{"compound": "surface reaction (CH3)3CNH2_ads → CH3C(CH2)(CH3)NH2_ads + H_ads on single-crystal Mo(110)", "method": "harmonic transition-state theory on rev-vdW-DF2", "remark": "this method missed its lab check on barriers", "base-10 logarithm of the forward reaction rate constant in s⁻¹ at 200 °C": 6.9, "base-10 logarithm of the forward reaction rate constant in s⁻¹ at 300 °C": 7.8, "base-10 logarithm of the forward reaction rate constant in s⁻¹ at 400 °C": 8.5, "log10 of the reverse rate coefficient in s⁻¹ per surface site at 300 °C, for unit coverages of the reacting species": 2.7, "log10 of the probability of reaction per surface impingement from the gas at 300 °C": 0.0}
{"compound": "Ru(c-CH2CHCHCHCHCH)(C6H6)* → Ru(C6H6)* + c-CH2CHCHCHCHCH* on Ru(10-15)", "method": "harmonic transition-state theory on optB88-vdW//rev-vdW-DF2", "remark": "the same calculation in rev-vdW-DF2 missed its lab check on barriers", "base-10 logarithm of the forward reaction rate constant in s⁻¹ at 200 °C": 8.7, "base-10 logarithm of the forward reaction rate constant in s⁻¹ at 300 °C": 9.5, "base-10 logarithm of the forward reaction rate constant in s⁻¹ at 400 °C": 10.1, "log10 of the reverse rate coefficient in s⁻¹ per surface site at 300 °C, for unit coverages of the reacting species": 4.1}